DFT results

Within HSE06@PBE, cubic ordered Sn0.5Ge2.5N4 [F-43m] (-0.8% uniaxial strain along [001]) is found to have a computed minimum vertical band gap of 2.607 eV. Within GW (G0W0@PBE), ScTaO4 [P-4m2] is found to have a computed minimum vertical band gap of 4.368 eV. monoclinic PbTeO3 [P2_1/m] (+2% uniaxial strain along [010]) was studied in HSE06@PBE, where its computed minimum vertical band gap equals 3.425 eV. orthorhombic Ge5Si [Imm2] was studied in HSE06@PBE, where its computed minimum vertical band gap equals 1.197 eV.